DFT results

ordered Hf0.5Ti0.5Ag5 (#139), uniaxially strained by -1% along [001]
functional: DFT-PBEsol
density of states within about 0.4 eV of the Fermi level: 0.557 states/eV per atom
energy relative to the unstrained cell: 0.338 meV/atom
uniaxial stress, positive in tension: -0.665 GPa

Y5Nb2O12 (C2/m), +2% biaxial strain in the (001) plane
functional: DFT-r2SCAN
density of states within about 0.4 eV of the Fermi level: 0.089 states/eV per atom
energy relative to the unstrained cell: 9.294 meV/atom
mean in-plane stress, positive in tension: 5.637 GPa

Ti12Cu3Ni (#139)
functional: r2SCAN+rVV10
density of states within about 0.4 eV of the Fermi level: 1.010 states/eV per atom

V2SSe3 (Pmm2)
functional: EV93
density of states within about 0.4 eV of the Fermi level: 0.298 states/eV per atom
spin polarisation near the Fermi level: -21.97 %
largest spin moment on one atom: 1.095 μB

Ta8Nb2Pt (#12)
functional: LAK
density of states within about 0.4 eV of the Fermi level: 0.851 states/eV per atom

Pt3Tl7 (#229), same cell size and shape as Pt3In7
functional: DFT-PBEsol
remark: doubtful
density of states within about 0.4 eV of the Fermi level: 0.286 states/eV per atom

Bi2SbSe4 (#74)
functional: r2SCAN+SOC
density of states within about 0.4 eV of the Fermi level: 0.330 states/eV per atom

dhcp cobalt, ISPIN = 1
functional: WC
density of states within about 0.4 eV of the Fermi level: 2.267 states/eV per atom

SrLa3Mg4 (I4/mmm)
functional: DFT-r2SCAN
density of states within about 0.4 eV of the Fermi level: 1.004 states/eV per atom
energy relative to the P4/mmm order: -2.545 meV/atom

Mn14CrCo (#123), at 4 GPa
functional: DFT-r2SCAN
density of states within about 0.4 eV of the Fermi level: 1.309 states/eV per atom

Ba4Ti3Se10 (#139)
functional: DFT-r2SCAN
density of states within about 0.4 eV of the Fermi level: 0.235 states/eV per atom

Ni2CoCuIn8 (P422)
functional: rVV10
density of states within about 0.4 eV of the Fermi level: 0.576 states/eV per atom